Calculations on PdCu4O5 [Cccm] with DFT-HSE06 yield a site magnetic moment (max.) of 0.71 Bohr magnetons, a magnetization of 0.00 T and a lowest energy among non-FM spin configurations, referenced to FM of -17 meV per magnetic atom.
Calculations on CuFe2Zr [R3m] with DFT-r2SCAN yield a site magnetic moment (max.) of 3.15 Bohr magnetons, a magnetization of 0.80 T, an abs(P(E_F)) of 10 % and a lowest energy among non-FM spin configurations, referenced to FM of 25 meV per magnetic atom.
Calculations on Cu4MnFe3In8O20 [Pmm2] with r2SCAN+U yield a site magnetic moment (max.) of 3.85 Bohr magnetons, a magnetization of 0.00 T and a lowest energy among non-FM spin configurations, referenced to FM of -191 meV per magnetic atom.
Calculations on ZnFeAl2Te6 [P2] with r2SCAN+rVV10 yield a site magnetic moment (max.) of 3.32 Bohr magnetons, a magnetization of 0.00 T, an abs(P(E_F)) of 4 % and a lowest energy among non-FM spin configurations, referenced to FM of -75 meV per magnetic atom.
With DFT-r2SCAN, we obtain for PdFeP [Pnma] a site magnetic moment (max.) of 1.52 Bohr magnetons, a magnetization of 0.00 T, an abs(P(E_F)) of 0.00 % and a lowest energy among non-FM spin configurations, referenced to FM of -19 meV per magnetic atom.
Calculations on Ru2TiO6 [C2/m] with DFT-r2SCAN yield a site magnetic moment (max.) of 0.72 Bohr magnetons, a magnetization of 0.00 T, an abs(P(E_F)) of 0.00 % and a lowest energy among non-FM spin configurations, referenced to FM of -19 meV per magnetic atom.
Calculations on Gd4NiCr2TiO12 [P-1] with DFT-PBEsol yield a site magnetic moment (max.) of 6.75 Bohr magnetons, a magnetization of 1.27 T and a lowest energy among non-FM spin configurations, referenced to FM of -47 meV per magnetic atom.
With DFT-r2SCAN, we obtain for SnAlMn4Ge [P1] (remark: the magnetic order is undecided) a site magnetic moment (max.) of 3.74 Bohr magnetons, a magnetization of 1.24 T, an abs(P(E_F)) of 29 % and a lowest energy among non-FM spin configurations, referenced to FM of -2 meV per magnetic atom.
Calculations on Ni3Sm5C [Cmcm] with DFT-r2SCAN (remark: 4f moments left out; the magnetic order is undecided) yield a site magnetic moment (max.) of 0.10 Bohr magnetons, a magnetization of 0.01 T and an abs(P(E_F)) of 6 %.
With DFT-r2SCAN, we obtain for Co9Ta2Hf [P-3m1] a site magnetic moment (max.) of 0.97 Bohr magnetons, a magnetization of 0.52 T, an abs(P(E_F)) of 94 % and a lowest energy among non-FM spin configurations, referenced to FM of 11 meV per magnetic atom.
With r2SCAN+U+rVV10, we obtain for Fe2OCl4 [Pnnm] a site magnetic moment (max.) of 3.56 Bohr magnetons, a magnetization of 0.00 T and a lowest energy among non-FM spin configurations, referenced to FM of -199.5 meV per magnetic atom.
Calculations on Ni3EuSm4C [Pmmm] with DFT-r2SCAN (remark: 4f moments left out) yield a site magnetic moment (max.) of 6.86 Bohr magnetons, a magnetization of 0.00 T, an abs(P(E_F)) of 0.00 % and a lowest energy among non-FM spin configurations, referenced to FM of -14 meV per magnetic atom.
Calculations on CrAuAl2 [P-1] with DFT-r2SCAN yield a site magnetic moment (max.) of 3.07 Bohr magnetons, a magnetization of 0.00 T, an abs(P(E_F)) of 0.00 % and a lowest energy among non-FM spin configurations, referenced to FM of -94 meV per magnetic atom.
With r2SCAN+rVV10, we obtain for CuTiS2 [P-3] a site magnetic moment (max.) of 0.32 Bohr magnetons, a magnetization of 0.04 T and an abs(P(E_F)) of 28 %.
Calculations on V2AgO5 [C2] with r2SCAN+U yield a site magnetic moment (max.) of 0.63 Bohr magnetons and a magnetization of 0.00 T.
With r2SCAN+U, we obtain for WMnBa4LiTeO12 [Cm] (remark: the magnetic order is undecided) a site magnetic moment (max.) of 3.35 Bohr magnetons, a magnetization of 0.17 T and a lowest energy among non-FM spin configurations, referenced to FM of 0.0 meV per magnetic atom.
Calculations on VAuCl6 [P2_1/c] with r2SCAN+U+rVV10 (remark: the magnetic order is undecided) yield a site magnetic moment (max.) of 1.76 Bohr magnetons, a magnetization of 0.12 T and a lowest energy among non-FM spin configurations, referenced to FM of 0.0 meV per magnetic atom.
Calculations on VMg4O5 [I4/mmm] with DFT-r2SCAN yield a site magnetic moment (max.) of 2.12 Bohr magnetons, a magnetization of 0.00 T and a lowest energy among non-FM spin configurations, referenced to FM of -262 meV per magnetic atom.
With DFT-r2SCAN, we obtain for Mn4YC3 [Pm] (remark: the magnetic order is undecided) a site magnetic moment (max.) of 2.89 Bohr magnetons, a magnetization of 0.12 T, an abs(P(E_F)) of 4 % and a lowest energy among non-FM spin configurations, referenced to FM of -63.1 meV per magnetic atom.
Calculations on TiCo3Y4O14 [R-3m] with r2SCAN+U (remark: the magnetic order is undecided) yield a site magnetic moment (max.) of 1.13 Bohr magnetons, a magnetization of 0.05 T and a lowest energy among non-FM spin configurations, referenced to FM of -6 meV per magnetic atom.
Calculations on MoTa2O7 [P2_1/c] with r2SCAN+U+rVV10 (remark: the magnetic order is undecided) yield a site magnetic moment (max.) of 1.20 Bohr magnetons, a magnetization of 0.20 T, an abs(P(E_F)) of 100 % and a lowest energy among non-FM spin configurations, referenced to FM of 0.0 meV per magnetic atom.
With DFT-r2SCAN, we obtain for Ru2FeMn [Ama2] a site magnetic moment (max.) of 3.47 Bohr magnetons, a magnetization of 0.03 T, an abs(P(E_F)) of 14 % and a lowest energy among non-FM spin configurations, referenced to FM of -245 meV per magnetic atom.
With r2SCAN+U, we obtain for LaYFeVO6 [P21] a site magnetic moment (max.) of 3.93 Bohr magnetons, a magnetization of 0.30 T and a lowest energy among non-FM spin configurations, referenced to FM of -58 meV per magnetic atom.
With DFT-r2SCAN, we obtain for Ca5CAs2 [P2_1/m] (remark: the magnetic order is undecided) a site magnetic moment (max.) of 0.10 Bohr magnetons, a magnetization of 0.00 T and an abs(P(E_F)) of 31 %.